Calculated properties

[transition-state theory on r2SCAN+rVV10] non-crystalline SiC hydrogenated to 42 at.% H (cell formula Si40C44H60), reaction Si-CH3 + H2 → Si-H + CH4 of one molecule with one Si-CH3 bond, at one 1.88 Å bond picked as typical, with the attacked Si bonded to 4 C, and the leaving C to 3 H and 1 Si at angles of 109°, 112° and 113° to the bond (remark: not checked against measurements; the glass is a bond-switching model; other bonds change too; may be several orders of magnitude too high; no tunnelling or back reaction): log₁₀ k (k in s⁻¹, from the reactant complex, 25 °C) = -34.3, log10(r/s⁻¹) for the per-bond rate r at 25 °C and an equilibrium gas pressure of 1 bar = -43.7
[LAK on r2SCAN geometries] amorphous indium gallium zinc oxide with an atomic ratio of In:Ga:Zn = 1:3:2, Ga atom (bonded to 4 O; 3.52 Å from the defect) at an O vacancy holding one H (charge -1; as H on metal; the missing O was bonded to 2 In and 1 Ga; nearest metals In at 1.4 Å, In at 1.8 Å, Ga at 2.3 Å, Zn at 3.4 Å and Zn at 3.4 Å) (remark: such values missed their lab check; a learned potential made the glass; metals trap two of the electrons, and in HSE06 such forms are almost never as stable as charge +1): C_Q(⁷¹Ga) = 8.3 MHz
[B2GP-PLYP-D3(BJ)//ωB97X-D3(BJ)] dissociative attachment of a free electron to WSCl4 (gas phase, products WSCl3⁻ and Cl) (remark: not checked against measurements): thermodynamic energy threshold E_thr at 0 K = 0.79 eV
[HSE06 (partly with r2SCAN force constants) + T-matrix and Boltzmann transport] C (carbon) (Fd-3m), scandium on a lattice site, charge +1, no free-carrier scattering (remark: the same calculation in r2SCAN missed its lab check on dopants that give free carriers; rough, as its electronic state depends on the k-points): κ_lat(300 K) at a defect concentration of 1×10¹⁷ cm⁻³ = 2590 W/mK, lattice thermal conductivity at 300 K for a defect concentration of 1 × 10¹⁸ cm⁻³ = 2400 W/mK, 300 K lattice thermal conductivity at a defect density of 1E19 cm-3 = 1550 W/mK, lattice heat conductivity for 1 × 10²⁰ defects per cubic centimetre at 300 K = 533 W/mK
[rev-vdW-DF2] the reaction MoO(C2H5)Cl2* → MoOCl2* + C2H5* on Mo(110) (remark: this method missed its lab check; the saddle is mainly another motion than the bond's breaking; further bonds break past the saddle): ETS − EIS, with the adsorbed reactant as initial state = 0.31 eV
[harmonic transition-state theory on RPBE//rev-vdW-DF2] loss of one H atom from adsorbed CH2CNHC to the Ru(0001) surface, leaving CH2CNC* and H*: log10 of the rate constant of the forward reaction in s⁻¹ at 200 °C = 1.7, log10 of the rate constant of the forward reaction in s⁻¹ at 300 °C = 3.8, log10 of the rate constant of the forward reaction in s⁻¹ at 400 °C = 5.2, lg(k_rev/s⁻¹) at 300 °C, site-normalised, unit coverages = 2.4
[ωB97M-V//ωB97X-D3(BJ)] gaseous ClO2, name: chlorine dioxide (remark: not checked against measurements): AIE = 10.54 eV, vertical EA = 1.70 eV, negative-ion vertical detachment energy = 2.44 eV
[transition-state theory on r2SCAN+rVV10] AlN(10-10), with one NH2 on each top Al and one H on each top N, reaction N-AlEt2* + H → N-AlEt* + C2H6 (ligand's removal by a hydrogen atom; following N-H* + AlEt3 → N-AlEt2* + C2H6; the grafted Al is bonded to one N and one NH2 of the surface), 0.93 nm² cell (remark: not checked against measurements): log10 k (s⁻¹) for barrier crossing from the adsorbed state, 300 °C = 6.3